In the lab, undoped AlN (wurtzite, P63mc) shows a band gap of 6.0 eV (300 K). Calculations on the neutral H interstitial in wurtzite AlN in P6₃mc (48 atoms per supercell) with GGA-PBE yield a calculated widest DOS gap near the Fermi level EF of 2.452 eV and a calculated energy of the lowest unoccupied state relative to the highest occupied state of 1.004 eV.
With DFT-LDA, we obtain for the (010) surface of SiSn in Amm2 (16.9 Å film, hydrogen-capped) (remark: doubtful: it includes the strain energy of another functional's geometry) a surface formation energy with respect to the bulk and H₂ molecules of 0.233 J/m2.
With PBE+D3(BJ), we obtain for a nanosheet of 1T-HfSe₂ (N = 3 layers) a ⟨dNN⟩ of 2.668 Å, a separation of the outermost nuclei along the surface normal of 15.35 Å and a mean interlayer spacing ⟨d⟩ of 6.090 Å.
With GGA-PBEsol, we obtain for a (100) slab of Fe₂Co₅ in C2/m (slab thickness = 4.1 Å) a ⟨dNN⟩ of 2.317 Å, an extent of the slab's atomic coordinates along the surface normal of 3.192 Å and a minimum distance between any two atoms of 2.305 Å.